First-principles data

SrLiP (P6̄m2, #187) by HSE06 hybrid DFT (remark: without LO-TO splitting) => highest zone-center phonon frequency 429 cm⁻¹
YB3O6 (P63/m) by r2SCAN meta-GGA (remark: without LO-TO splitting) => highest zone-center phonon frequency 1516 cm⁻¹
WTaO₅I (Cm, #8) by r²SCAN+rVV10 (remark: without LO-TO splitting) => highest zone-center phonon frequency 1002 cm⁻¹
NbNS (P2₁/m, #11) by r²SCAN+rVV10 (remark: without LO-TO splitting) => highest zone-center phonon frequency 685 cm⁻¹
NaBO₂ (P6₃/m, #176) by r2SCAN meta-GGA (remark: without LO-TO splitting) => highest zone-center phonon frequency 1546 cm⁻¹
W₄Na₂O₁₃ (C2, #5) by r2SCAN meta-GGA (remark: without LO-TO splitting) => highest zone-center phonon frequency 969 cm⁻¹
RbGeCl₂F (Cm, #8) by r²SCAN+rVV10 (remark: without LO-TO splitting) => highest zone-center phonon frequency 511 cm⁻¹
ordered In₀.₅Ga₀.₂₅Al₀.₂₅P (I4̄2m, #121) by r2SCAN meta-GGA (remark: without LO-TO splitting) => highest zone-center phonon frequency 406 cm⁻¹
SO₃ (P2₁/c, #14) by r²SCAN+D4 (remark: without LO-TO splitting) => highest zone-center phonon frequency 1527 cm⁻¹
HgYCsTe₃ (Cmcm, #63) by r²SCAN+rVV10 (remark: without LO-TO splitting) => highest zone-center phonon frequency 173 cm⁻¹
ZrPbBa₂O₆ (P4/nbm, #125) by r2SCAN meta-GGA (remark: without LO-TO splitting) => highest zone-center phonon frequency 776 cm⁻¹
FeSiSe (Pmn2₁, #31) by r2SCAN meta-GGA (remark: without LO-TO splitting) => highest zone-center phonon frequency 423 cm⁻¹